First-principles data

## pseudomorphic Cu/Ni(111)
RPBE results
remark: the same calculation in r2SCAN+rVV10 missed its lab check on wetting
energy change per atom on transferring metal from its unstrained bulk to monolayer 2: 0.00 eV
energy change per atom on transferring metal from its unstrained bulk to monolayer 3: 0.02 eV
energy per film atom to move the first monolayer from on top of the substrate to just below its top layer: 0.22 eV

## pseudomorphic Cu on bare cubic TaN(100)
r2SCAN+rVV10 results
remark: this method missed its lab check on wetting; depends on the slab's thickness, as the crystal is unstable; includes a change of the substrate itself; a form with a torn or sheared substrate is lower; a soft, vacancy-free slab, unlike the real crystal; the slab's layers can slide, which moves energies by 0.2 eV
energy change per atom on transferring metal from its unstrained bulk to monolayer 2: -0.31 eV

## pseudomorphic Ru on Ag(110)
r2SCAN+rVV10 results
remark: this method missed its lab check on wetting; the program warned about an electronic state
energy change per atom on transferring metal from its unstrained bulk to monolayer 2: 0.25 eV